Computed values

diamond-cubic germanium (Fd-3m), substitutional Cr impurity (Cr_Ge), at the measured lattice, charge -1, spin 3/2, about C3v symmetry, nucleus: Ge with 4 Ge at 2.45 to 2.46 Å, 3.97 Å from the atom with the most spin, mean of 6 alike
functional: PBEsol on HSE06 geometries
remark: may be spin-contaminated; sensitive to the k-mesh; the isotropic part lacks core polarization
isotropic ⁷³Ge hyperfine constant: -3.94 MHz
anisotropic ⁷³Ge hyperfine coupling constant b (A∥ = a + 2b): 0.19 MHz